Task: estimate the hybrid DFT (HSE06) result for In$_{2}$Sb (P6$_{3}$/mmc) (keeping the In$_{2}$Bi lattice) (remark: without LO-TO splitting).
Answer: highest phonon wavenumber at q = 0 (without LO–TO splitting) 98 cm-1